- Mg7FeVMo15O56 [P1], face: (0 1 0): r2SCAN+U OH* binding free energy ΔG_OH 2.47 eV
- LiMnO2 (lithium manganese dioxide) [Pmmn]: r2SCAN+U OH* binding free energy ΔG_OH 1.19 eV, oxygen evolution overpotential η 0.84 V, ΔG_O* − ΔG_OH* 2.07 eV, absolute difference between 1.6 eV and the free energy change of the OH-to-O step 0.47 eV
- MnBO3 [C2/c]: r2SCAN+U OH* binding free energy ΔG_OH 1.62 eV, oxygen evolution overpotential η 1.00 V, ΔG_O* − ΔG_OH* 2.23 eV, absolute difference between 1.6 eV and the free energy change of the OH-to-O step 0.63 eV
- spinel cobalt(II) chromite [Fd-3m]: r2SCAN+U OH* binding free energy ΔG_OH 0.27 eV, oxygen evolution overpotential η 0.56 V, ΔG_O* − ΔG_OH* 1.79 eV, absolute difference between 1.6 eV and the free energy change of the OH-to-O step 0.19 eV
- SrLaZnRuO6 [Pc]: r2SCAN meta-GGA OH* binding free energy ΔG_OH -0.12 eV, oxygen evolution overpotential η 1.12 V, ΔG_O* − ΔG_OH* 1.41 eV, absolute difference between 1.6 eV and the free energy change of the OH-to-O step 0.19 eV
- BaFe12O19 (BaM) [P6_3/mmc]: r2SCAN+U OH* binding free energy ΔG_OH 1.45 eV, oxygen evolution overpotential η 0.84 V, ΔG_O* − ΔG_OH* 2.07 eV
- TaNbO5 [Pnma]: r2SCAN meta-GGA OH* binding free energy ΔG_OH 2.17 eV, oxygen evolution overpotential η 1.17 V, ΔG_O* − ΔG_OH* 2.40 eV, absolute difference between 1.6 eV and the free energy change of the OH-to-O step 0.80 eV
- CaVO2 [R-3m]: r2SCAN+U OH* binding free energy ΔG_OH -0.82 eV, oxygen evolution overpotential η 1.67 V, ΔG_O* − ΔG_OH* 0.18 eV, absolute difference between 1.6 eV and the free energy change of the OH-to-O step 1.42 eV
- Mn5O8 [C2/m]: r2SCAN+U OH* binding free energy ΔG_OH 0.73 eV, oxygen evolution overpotential η 0.59 V, ΔG_O* − ΔG_OH* 1.82 eV, absolute difference between 1.6 eV and the free energy change of the OH-to-O step 0.22 eV
- β′-molybdic anhydride: r2SCAN+U OH* binding free energy ΔG_OH 2.55 eV, oxygen evolution overpotential η 1.32 V, ΔG_O* − ΔG_OH* 2.25 eV, absolute difference between 1.6 eV and the free energy change of the OH-to-O step 0.65 eV
- WMo2O6 [P4_2/mnm]: r2SCAN+U OH* binding free energy ΔG_OH -0.10 eV, oxygen evolution overpotential η 1.26 V, ΔG_O* − ΔG_OH* 0.26 eV, absolute difference between 1.6 eV and the free energy change of the OH-to-O step 1.34 eV
- NdVO3 [Pnma]: r2SCAN meta-GGA OH* binding free energy ΔG_OH -1.43 eV, oxygen evolution overpotential η 1.97 V, ΔG_O* − ΔG_OH* 0.05 eV, absolute difference between 1.6 eV and the free energy change of the OH-to-O step 1.55 eV
- La4Co3O9 [Pnma]: r2SCAN meta-GGA OH* binding free energy ΔG_OH -0.38 eV, oxygen evolution overpotential η 0.89 V, ΔG_O* − ΔG_OH* 1.09 eV, absolute difference between 1.6 eV and the free energy change of the OH-to-O step 0.51 eV
- Li4Mo3O8 [C2]: r2SCAN+U OH* binding free energy ΔG_OH -1.16 eV, oxygen evolution overpotential η 1.67 V, ΔG_O* − ΔG_OH* 0.31 eV
- Mn2TiO4 [P4322]: r2SCAN+U OH* binding free energy ΔG_OH 0.67 eV, oxygen evolution overpotential η 0.80 V, ΔG_O* − ΔG_OH* 2.03 eV, absolute difference between 1.6 eV and the free energy change of the OH-to-O step 0.43 eV
- Ca3Mo2O7 [Cc]: r2SCAN+U OH* binding free energy ΔG_OH -0.87 eV, oxygen evolution overpotential η 1.89 V, ΔG_O* − ΔG_OH* -0.05 eV
- CsNiAsO4 [R-3]: r2SCAN+U OH* binding free energy ΔG_OH 1.18 eV, oxygen evolution overpotential η 1.20 V, ΔG_O* − ΔG_OH* 2.43 eV
- Ni2V2O7 (nickel(II) pyrovanadate) [P2_1/c]: r2SCAN+U OH* binding free energy ΔG_OH 2.19 eV, oxygen evolution overpotential η 1.02 V, ΔG_O* − ΔG_OH* 2.25 eV, absolute difference between 1.6 eV and the free energy change of the OH-to-O step 0.65 eV
- Sr2FeAl3O8 [P21]: r2SCAN+U OH* binding free energy ΔG_OH 0.88 eV
- cavoite (CaV3O7): r2SCAN+U OH* binding free energy ΔG_OH -0.23 eV
- perovskite CaMoO3: r2SCAN+U OH* binding free energy ΔG_OH -0.59 eV, oxygen evolution overpotential η 1.42 V, ΔG_O* − ΔG_OH* 0.59 eV
- α-Cu3V2O8 [P-1]: r2SCAN+U OH* binding free energy ΔG_OH 1.81 eV, oxygen evolution overpotential η 0.79 V, ΔG_O* − ΔG_OH* 2.02 eV, absolute difference between 1.6 eV and the free energy change of the OH-to-O step 0.42 eV
- Mo2O4(P2O7) [Pnma]: r2SCAN+U OH* binding free energy ΔG_OH 2.57 eV, oxygen evolution overpotential η 1.34 V, ΔG_O* − ΔG_OH* 2.29 eV, absolute difference between 1.6 eV and the free energy change of the OH-to-O step 0.69 eV